Calculated properties

wurtzite AlN with Fe on 4.17% of the cation sites, stress-free, one quasi-random Al46Fe2N48 cell, single domain by LDA (remark: not checked against measurements) -> elastic constant C11 388 GPa, elastic constant C12 144 GPa, elastic constant C13 116 GPa, elastic constant C33 364 GPa, elastic constant C44 112 GPa
a-InGaZnO4, O atom (bonded to 4 In; 3.18 Å from the defect) at an O vacancy holding one H (charge -1; as H on metal; the missing O was bonded to 1 In and 2 Zn; nearest metals Zn at 1.9 Å, In at 2.2 Å, Zn at 2.4 Å, Ga at 3.0 Å and Zn at 3.5 Å) by r²SCAN (remark: not checked against measurements; a learned potential made the glass; metals trap two of the electrons, and in HSE06 such forms are almost never as stable as charge +1; without the cell's charged background, about 0.2 eV higher per unit of positive charge; with the core hole its sign may differ) -> initial-state O 1s binding-energy shift (relative to its element's mean in the defect-free film) 0.06 eV, initial-state O 1s binding-energy shift (relative to the same atom without the defect) 0.06 eV
ferroelectric Pca2_1 Hf0.5Zr0.5O2(001) film sandwiched between W(110) electrodes under short-circuit conditions, 8 cation planes thick, ordered alloy, bcc W strained to fit the film, abrupt single-domain model, polarization counted from cubic fluorite, with Ta in place of all the outermost cations and 1/2 O added for each outermost cation at its top interface, polarized away from the top interface by r²SCAN+rVV10 (remark: the same calculation in HSE06 missed its lab check) -> electron barrier (interface that the polarization points away from) 1.97 eV, electron barrier (interface that the polarization points toward) 1.99 eV, hole barrier (interface that the polarization points away from) 2.69 eV, hole barrier (interface that the polarization points toward) 2.66 eV
gas-phase reaction SiCl(OH)3 → SiCl(OH)2 + OH by a collision-limit estimate on PBE0-D3(BJ) (remark: not checked against measurements) -> log10 of an upper bound on the high-pressure rate constant in s⁻¹ (200 °C) -40.8, log10 of an upper bound on the high-pressure rate constant in s⁻¹ (300 °C) -30.5, log10 of an upper bound on the high-pressure rate constant in s⁻¹ (400 °C) -23.2